Computed values

Formula; System; Method; Remark; Result; experiment
film of Si(110) on CuInS2(110); -; r²SCAN+rVV10 with dielectric-dependent hybrid r²SCAN band edges; -; ΔE_v (Si relative to CuInS2) 0.35 eV; the interface of Si with CuInS2: valence band offset 0.08 eV (in size, core-level XPS)
a-ZrO2 covered by largely disordered Zn3Pt, with 2 interfacial O atoms per nm²; -; r2SCAN; a learned potential made the glass; "work function Φ of the detached electrode 5.029 eV; unrelaxed interfacial separation energy per unit area 2.324 J/m2"; -
HfPdSn(100)/La2SiO5(010) interface; -; r²SCAN+rVV10; -; "interfacial work of separation 1.06 J/m2; shortest interfacial contact distance 2.03 Å; interface dipole potential 1.26 eV"; -
BeO(10-10)/FeAs2(010) interface; -; r²SCAN+rVV10; -; "interfacial work of separation 0.35 J/m2; shortest interfacial contact distance 2.51 Å; interface dipole potential -0.09 eV"; -
film of BaCu4S3(010) on NaTmS2(0001); -; r²SCAN+rVV10 with HSE06 band edges; 4f levels left out; "ΔE_v (BaCu4S3 relative to NaTmS2) 1.75 eV; ΔE_c (BaCu4S3 relative to NaTmS2) -0.55 eV"; -
the interface of TiN(001) on Si(001); -; r2SCAN; "an idealized interface; this method failed its lab check"; "electron SBH 0.54 eV; Schottky barrier height for holes 0.24 eV"; -
interstitial lithium at the interface of Si0.5Ge0.5 grown on (001)-oriented silicon; 1.69×10¹⁴ per cm²; HSE06; the alloy is an ordered stand-in; "E(interstitial in Si interior) − E(main interface site) 0.06 eV; interfacial interstitial energy relative to the main interface site 0.00 eV; energy of an interstitial in bulk Si0.5Ge0.5 relative to the main interface site 0.00 eV"; -
InAlP2(110)–V3Si interface; -; r2SCAN; -; γ_int 0.79 J/m2; -